DFT results

Ni3In (space group P63/mmc) was studied in HSEsol, where its DOS near E_F (about ±0.4 eV) equals 0.371 states/eV per atom, its spin polarisation near the Fermi level equals -33.89 % and its maximum local spin moment equals 0.666 μB.
Within MS0, Ca6Ag16N (space group Im-3m) is found to have a DOS near E_F (about ±0.4 eV) of 0.346 states/eV per atom.
Within v2-sregTM, K substituting for Sr in Sr2PdAg (space group P4/mmm) (1 in 16) is found to have a DOS near E_F (about ±0.4 eV) of 0.458 states/eV per atom.
Within r²SCAN, As_Si in Mg3Y3PtSi2 (space group P31m) (substituted fraction x = 1/12) is found to have a DOS near E_F (about ±0.4 eV) of 0.320 states/eV per atom.